Simulation summary

We ran ωB97M-V/SMD//B3LYP-D4 on the splitting of the Si–Si bond of the SiGe model cluster SiH(GeH3)2-SiH3 on reaction with the F⁻ anion under aqueous conditions (3 further explicit waters, etchant at 1 mol/L, associative path) (remark: this method missed its lab check) and found that its Gibbs energy of activation at 25 °C taken as the largest increase from the reactants or any preceding minimum is 111.6 kJ mol⁻¹, its decadic logarithm of the Eyring–Polanyi rate per bond in s⁻¹ at 25 °C with etchant at 1 mol dm⁻³ is -6.8 and its log10 of the bimolecular Eyring rate constant per bond (L mol⁻¹ s⁻¹, 25 °C, dilute limit) is -6.8. When H2PO4⁻-mediated Zr–O bond scission in the ZrO2 model cluster Zr(OH)3-OZr(OH)3 in water (3 further explicit waters, etchant at 1 mol/L, an alternative to the lowest path found, a path on which the metal first binds the new group) is calculated with ωB97M-V/C-PCM//B3LYP-D4 (remark: this method missed its lab check; the metal has fewer neighbors than in many solids, so may react far more easily than its film; the metal may hold too few waters; ωB97M-V's barriers on metals are below measured ones; forms with a further bridge, which can be much lower, were left out), the Gibbs energy of activation at 25 °C taken as the largest increase from the reactants or any preceding minimum is 76.7 kJ mol⁻¹. We ran PBE0-D3(BJ)/SMD//B3LYP-D4 on the Ge-Ge bond-breaking step in germanium etching by aqueous F⁻ (cluster model GeH(GeH3)F-GeH3) (3 further explicit waters, etchant at 1 mol/L, associative path) (remark: this method missed its lab check; ωB97M-V's barriers for Ge and SiGe are far above those from measured etch rates) and found that its Gibbs energy of activation at 25 °C taken as the largest increase from the reactants or any preceding minimum is 129.6 kJ mol⁻¹ and its decadic logarithm of the Eyring–Polanyi rate per bond in s⁻¹ at 25 °C with etchant at 1 mol dm⁻³ is -9.9. We ran LC-ωPBE-D3(BJ)/SMD//B3LYP-D4 on the aqueous cleavage of the Al-O bond of Al(OH)2(H2O)-OSi(OH)3 (a cluster model of a silicate of Al) by two HF (3 further explicit waters, etchant at 1 mol/L, its parts already together, a path on which the metal first binds the new group) (remark: this method missed its lab check; the metal has fewer neighbors than in many solids, so may react far more easily than its film; the metal may hold too few waters; ωB97M-V's barriers on metals are below measured ones; forms with a further bridge, which can be much lower, were left out) and found that its Gibbs energy of activation at 25 °C taken as the largest increase from the reactants or any preceding minimum is 40.8 kJ mol⁻¹ and its lg(k/s⁻¹) per bond from Eyring theory at 25 °C and c(preassociated etchant) = 1 mol/L is 5.6. We ran ωB97M-V/SMD//B3LYP-D4 on the aqueous cleavage of the Si-C bond of Si(OH)3-C≡CH (a cluster model of a low-k film, as made or after a plasma) by water (3 further explicit waters, in pure water, associative path) (remark: this method missed its lab check) and found that its Gibbs energy of activation at 25 °C taken as the largest increase from the reactants or any preceding minimum is 102.0 kJ mol⁻¹ and its decadic logarithm of the Eyring–Polanyi rate per bond in s⁻¹ at 25 °C in neat water is -5.1. We ran ωB97M-V/C-PCM//B3LYP-D4 on the reaction of aqueous OH⁻ with Si(SiH3)3-F (a cluster model of Si after halogen etching) that breaks the Si-F bond (3 further explicit waters, etchant at 1 mol/L, associative path) (remark: this method missed its lab check; rough, as its top isn't a saddle) and found that its Gibbs energy of activation at 25 °C taken as the largest increase from the reactants or any preceding minimum is 19.2 kJ mol⁻¹ and its decadic logarithm of the Eyring–Polanyi rate per bond in s⁻¹ at 25 °C with etchant at 1 mol dm⁻³ is 9.4. When the aqueous cleavage of the Si-Si bond of SiH2(OH)-SiH2CH3 (a cluster model of carbon-doped silicon) by OH⁻ (3 further explicit waters, etchant at 1 mol/L, associative path) is calculated with LC-ωPBE-D3(BJ)/SMD//B3LYP-D4 (remark: this method missed its lab check), the Gibbs energy of activation at 25 °C taken as the largest increase from the reactants or any preceding minimum is 76.9 kJ mol⁻¹ and the decadic logarithm of the Eyring–Polanyi rate per bond in s⁻¹ at 25 °C with etchant at 1 mol dm⁻³ is -0.7. We ran PBE0-D3(BJ)/SMD//B3LYP-D4 on the aqueous cleavage of the Si-H bond of SiH2(GeH3)-H (a cluster model of SiGe) by HF2⁻ (3 further explicit waters, etchant at 1 mol/L, associative path) (remark: this method missed its lab check) and found that its Gibbs energy of activation at 25 °C taken as the largest increase from the reactants or any preceding minimum is 72.6 kJ mol⁻¹ and its decadic logarithm of the Eyring–Polanyi rate per bond in s⁻¹ at 25 °C with etchant at 1 mol dm⁻³ is 0.1. We ran PBE0-D3(BJ)/SMD//B3LYP-D4 on aqueous silicon–hydrogen bond oxidation in the SiH(SiH3)2–H cluster model of Si with ClO⁻ as the oxidant (3 further explicit waters, etchant at 1 mol/L, multistep oxidation) (remark: this method missed its lab check) and found that its Gibbs energy of activation at 25 °C taken as the largest increase from the reactants or any preceding minimum is 79.1 kJ mol⁻¹ and its decadic logarithm of the Eyring–Polanyi rate per bond in s⁻¹ at 25 °C with etchant at 1 mol dm⁻³ is -1.1. When the aqueous oxidation of the Si-Si bond of SiH2-SiH2 in the ring SiH2(SiH2)3 (a cluster model of amorphous silicon) by HO2⁻ (3 further explicit waters, etchant at 1 mol/L, multistep oxidation) is calculated with r2SCAN-D4/SMD//B3LYP-D4 (remark: this method missed its lab check), the activation free energy at 25 °C (largest rise from the reactants or any earlier minimum, on or off the pathway) is 31.5 kJ mol⁻¹ and the decadic logarithm of the Eyring–Polanyi rate per bond in s⁻¹ at 25 °C with etchant at 1 mol dm⁻³ is 7.3. When the aqueous cleavage of the Ti-N bond of Ti(NH2)3-NHTi(NH2)3 (a cluster model of a nitrogen-rich nitride of Ti) by H3PO4 (3 further explicit waters, etchant at 1 mol/L, a path on which the metal first binds the new group) is calculated with ωB97M-V/SMD//B3LYP-D4 (remark: this method missed its lab check; rough, as its top isn't a saddle; the metal has fewer neighbors than in many solids, so may react far more easily than its film; the metal may hold too few waters; ωB97M-V's barriers on metals are below measured ones; forms with a further bridge, which can be much lower, were left out), the Gibbs energy of activation at 25 °C taken as the largest increase from the reactants or any preceding minimum is 53.1 kJ mol⁻¹ and the decadic logarithm of the Eyring–Polanyi rate per bond in s⁻¹ at 25 °C with etchant at 1 mol dm⁻³ is 3.5. When the aqueous cleavage of the Zn-O bond of Zn(OH)(H2O)2-OSn(OH)3 (a cluster model of an oxide of In, Ga, Zn or Sn, such as IGZO or ITO) by HF (3 further explicit waters, etchant at 1 mol/L, a path on which the metal first binds the new group) is calculated with ωB97M-V/SMD//B3LYP-D4 (remark: this method missed its lab check; the metal has fewer neighbors than in many solids, so may react far more easily than its film; the metal may hold too few waters; ωB97M-V's barriers on metals are below measured ones; forms with a further bridge, which can be much lower, were left out), the Gibbs energy of activation at 25 °C taken as the largest increase from the reactants or any preceding minimum is 42.6 kJ mol⁻¹ and the decadic logarithm of the Eyring–Polanyi rate per bond in s⁻¹ at 25 °C with etchant at 1 mol dm⁻³ is 5.3. When the aqueous cleavage of the Ge-Cl bond of Ge(OH)3-Cl by HF with H3O⁺ (3 further explicit waters, etchant at 1 mol/L, its parts already together, associative path) is calculated with ωB97M-V/C-PCM//B3LYP-D4 (remark: this method missed its lab check), the Gibbs energy of activation at 25 °C taken as the largest increase from the reactants or any preceding minimum is 61.9 kJ mol⁻¹ and the lg(k/s⁻¹) per bond from Eyring theory at 25 °C and c(preassociated etchant) = 1 mol/L is 2.0. When the aqueous cleavage of the P-O bond of PO(OH)2-OPO(OH)2 (a cluster model of phosphosilicate glass) by water (helped by H3PO4) (3 further explicit waters, etchant at 1 mol/L, direct path with no adduct) is calculated with ωB97M-V/SMD//B3LYP-D4 (remark: this method missed its lab check), the Gibbs energy of activation at 25 °C taken as the largest increase from the reactants or any preceding minimum is 114.3 kJ mol⁻¹, the decadic logarithm of the Eyring–Polanyi rate per bond in s⁻¹ at 25 °C with etchant at 1 mol dm⁻³ is -7.2 and the log10 of the bimolecular Eyring rate constant per bond (L mol⁻¹ s⁻¹, 25 °C, dilute limit) is -0.7. We ran ωB97M-V/SMD//B3LYP-D4 on aqueous-phase scission by H3PO4 of the Al–O linkage in the [Al(OH)3–OSi(OH)3]⁻ cluster representing a silicate of aluminum (3 further explicit waters, etchant at 1 mol/L, a path on which the metal first binds the new group) (remark: this method missed its lab check; the metal has fewer neighbors than in many solids, so may react far more easily than its film; the metal may hold too few waters; ωB97M-V's barriers on metals are below measured ones; forms with a further bridge, which can be much lower, were left out) and found that its Gibbs energy of activation at 25 °C taken as the largest increase from the reactants or any preceding minimum is 44.1 kJ mol⁻¹ and its decadic logarithm of the Eyring–Polanyi rate per bond in s⁻¹ at 25 °C with etchant at 1 mol dm⁻³ is 5.1. We ran r2SCAN-D4/SMD//B3LYP-D4 on the aqueous cleavage of the Si-O bond of Si(OH)-O at a corner of the prism Si6O9, on the edge between its two triangles, whose other corners bear H (a cluster model of SiO2) by HF2⁻ (3 further explicit waters, etchant at 1 mol/L, associative path) (remark: this method missed its lab check) and found that its Gibbs energy of activation at 25 °C taken as the largest increase from the reactants or any preceding minimum is 44.0 kJ mol⁻¹ and its decadic logarithm of the Eyring–Polanyi rate per bond in s⁻¹ at 25 °C with etchant at 1 mol dm⁻³ is 5.1. We ran r2SCAN-D4/SMD//B3LYP-D4 on the aqueous cleavage of the Si-H bond of SiH-H on an edge of a ten-atom cage cut from silicon and capped with H, as on a (100) face (a cluster model of silicon) by HF (3 further explicit waters, etchant at 1 mol/L, associative path) (remark: this method missed its lab check) and found that its Gibbs energy of activation at 25 °C taken as the largest increase from the reactants or any preceding minimum is 75.2 kJ mol⁻¹ and its decadic logarithm of the Eyring–Polanyi rate per bond in s⁻¹ at 25 °C with etchant at 1 mol dm⁻³ is -0.4. We ran ωB97M-V/SMD//B3LYP-D4 on the breaking of the Ti-O bond in a cluster model of TiO2, TiF3-OTi(OH)3, on reaction with F⁻ in the aqueous phase (3 further explicit waters, etchant at 1 mol/L, a path on which the metal first binds the new group) (remark: this method missed its lab check; the metal has fewer neighbors than in many solids, so may react far more easily than its film; the metal may hold too few waters; ωB97M-V's barriers on metals are below measured ones; forms with a further bridge, which can be much lower, were left out) and found that its Gibbs energy of activation at 25 °C taken as the largest increase from the reactants or any preceding minimum is 51.0 kJ mol⁻¹ and its decadic logarithm of the Eyring–Polanyi rate per bond in s⁻¹ at 25 °C with etchant at 1 mol dm⁻³ is 3.9. When the Si–O bond-breaking reaction of Si(OSiH3)(OH)2-OSiH3 (SiO2 cluster model) in water with NH2OH as the O-nucleophile (3 further explicit waters, etchant at 1 mol/L, associative path) is calculated with r2SCAN-D4/SMD//B3LYP-D4 (remark: this method missed its lab check), the Gibbs energy of activation at 25 °C taken as the largest increase from the reactants or any preceding minimum is 81.6 kJ mol⁻¹ and the decadic logarithm of the Eyring–Polanyi rate per bond in s⁻¹ at 25 °C with etchant at 1 mol dm⁻³ is -1.5. When the aqueous cleavage of the Zr-O bond of Zr(OH)3-OZr(OH)3 (a cluster model of ZrO2) by two HF (3 further explicit waters, etchant at 1 mol/L, its parts already together, a path on which the metal first binds the new group) is calculated with ωB97M-V/C-PCM//B3LYP-D4 (remark: this method missed its lab check; the metal has fewer neighbors than in many solids, so may react far more easily than its film; the metal may hold too few waters; ωB97M-V's barriers on metals are below measured ones; forms with a further bridge, which can be much lower, were left out), the Gibbs energy of activation at 25 °C taken as the largest increase from the reactants or any preceding minimum is 68.2 kJ mol⁻¹ and the lg(k/s⁻¹) per bond from Eyring theory at 25 °C and c(preassociated etchant) = 1 mol/L is 0.8. When the Si–N scission of a water-solvated silicon nitride cluster (Si(NH2)(OH)2-NH2) by HF in combination with the H3O⁺ cation (3 further explicit waters, etchant at 1 mol/L, its parts already together, an alternative to the lowest path found, associative path) is calculated with ωB97M-V/C-PCM//B3LYP-D4 (remark: this method missed its lab check; ωB97M-V's Si-N barriers are far below those from measured etch rates), the Gibbs energy of activation at 25 °C taken as the largest increase from the reactants or any preceding minimum is 47.2 kJ mol⁻¹. When H2F3⁻-mediated Ge–Si bond scission in the SiGe model cluster Ge(SiH3)(OH)2-SiH3 in water (3 further explicit waters, etchant at 1 mol/L, an alternative to the lowest path found, associative path) is calculated with ωB97M-V/C-PCM//B3LYP-D4 (remark: this method missed its lab check; ωB97M-V's barriers for Ge and SiGe are far above those from measured etch rates), the Gibbs energy of activation at 25 °C taken as the largest increase from the reactants or any preceding minimum is 140.1 kJ mol⁻¹. When the aqueous oxidation of the Si-Sn bond of Si(OH)3-SnH3 (a cluster model of SiGeSn) by H2O2 (3 further explicit waters, etchant at 1 mol/L, an alternative to the lowest path found, multistep oxidation) is calculated with ωB97M-V/SMD//B3LYP-D4 (remark: this method missed its lab check; probably too high, as this functional overestimates saddles with a long O-O bond), the Gibbs energy of activation at 25 °C taken as the largest increase from the reactants or any preceding minimum is 95.8 kJ mol⁻¹. When the aqueous cleavage of the Si-O bond of Si(OH)3-OHf(OH)3 (a cluster model of a silicate of Hf) by HF (3 further explicit waters, etchant at 1 mol/L, associative path) is calculated with r2SCAN-D4/SMD//B3LYP-D4 (remark: this method missed its lab check; the metal has fewer neighbors than in many solids, so may react far more easily than its film; the metal may hold too few waters; forms with a further bridge, which can be much lower, were left out), the Gibbs energy of activation at 25 °C taken as the largest increase from the reactants or any preceding minimum is 53.7 kJ mol⁻¹ and the decadic logarithm of the Eyring–Polanyi rate per bond in s⁻¹ at 25 °C with etchant at 1 mol dm⁻³ is 3.4.